Computed values

1. clean Ru(0001), surface Ru atom (bonded to H and 9 Ru; level with the adsorbate-free surface's top heavy atom; one of 4 alike) beside reacted H2 (split into 2 × H (on Ru)), 0.99 nm⁻² coverage: r²SCAN+rVV10 (remark: other products may be lower) bond length Ru-H 1.88 Å, shortest bond length Ru-Ru 2.59 Å, longest bond length Ru-Ru 2.73 Å